With PBEsol on HSE06 geometries, we obtain for Zr on the Hf site paired with Cu at an interstitial site in m-hafnium oxide (charge +2, spin 1/2, about C1 symmetry, nucleus: O with 1 Cu at 1.90 Å and 3 Hf at 2.14 to 2.20 Å, 1.9 Å from the atom with the most spin, the lower in isotropic coupling's size of 2 such) a ¹⁷O A_iso of -26.1 MHz, an A_dip(¹⁷O) (A∥ = A_iso + 2A_dip) of -18.9 MHz, an oxygen-17 quadrupole coupling constant (QCC) of -3.68 MHz and a Voronoi atomic spin population ρ of 0.112 electrons. With DD-PBE0 on HSE06 geometries, we obtain for Ca on the Al site paired with Cl on the O site in corundum (alumina) (charge +2, spin 1, about C1 symmetry, nucleus: O with 3 Al at 1.88 to 1.95 Å, 1 O at 2.13 Å and 1 Ca at 2.18 Å, 5.85 Å from the atom with the most spin) a ¹⁷O A_iso of -36.6 MHz, an A_dip(¹⁷O) (A∥ = A_iso + 2A_dip) of -38.0 MHz, an oxygen-17 quadrupole coupling constant (QCC) of -7.43 MHz and a Voronoi atomic spin population ρ of 0.455 electrons.